Calculated properties

Formula & Case & Method & Remark & Energy relative to the polar Pca21 phase [meV per formula unit] \\
\hline
monoclinic (P21/c) HfO2 with Al on 12.5% of the cation sites and compensating vacancies on 3.12% of the O sites & stress-free, one quasi-random Hf28Al4O62 cell & HSE06 on r2SCAN+rVV10 geometries & not checked against measurements; a more distorted form of the stress-free polar phase is lower & -61.2 \\
monoclinic (P21/c) ZrO2 with Gd on 12.5% of the cation sites and Ta on 12.5% of the cation sites & stress-free, one quasi-random Zr24Gd4Ta4O64 cell & r²SCAN & not checked against measurements & -26.2 \\
antipolar orthorhombic (Pbca) ZrO2 with Co on 3.12% of the cation sites and compensating vacancies on 1.56% of the O sites & stress-free, one quasi-random Zr31CoO63 cell & LDA & not checked against measurements & -10.1 \\
orthorhombic antipolar Hf$_{0.5}$Zr$_{0.5}$O$_{2}$ (space group No. 61, Pbca) containing manganese on 3.12% of its cation sites and charge-balancing oxygen vacancies on 1.56% of its O sites & fully relaxed, single Zr$_{16}$Hf$_{15}$MnO$_{63}$ SQS & LDA & not checked against measurements & -12.3 \\